Calculated properties

[B3LYP-D3(BJ) saddle energies with OrbMol vibrations in transition-state theory and a hole-coating simulation] SiHF2(NHiPr), 450 °C: log10 of the exposure that coats the hole, in Pa·s = 5.16, log10 of the slower surface's coated share = -1.93
[B3LYP-D3(BJ) saddle energies with OrbMol vibrations in transition-state theory and a hole-coating simulation] Ge(iPr)Cl2(N(C(C)C)C(C)CF), 400 °C: log10 of the exposure that coats the hole, in Pa·s = 4.60
[B3LYP-D3(BJ) saddle energies with OrbMol vibrations in transition-state theory and a hole-coating simulation] SnEt3(NMe2), 300 °C: log10 of the exposure that coats the hole, in Pa·s = 1.55
[B3LYP-D3(BJ) saddle energies with OrbMol vibrations in transition-state theory and a hole-coating simulation] MeSiHCl2 at T = 300 °C: log10 of the exposure that coats the hole, in Pa·s = 1.39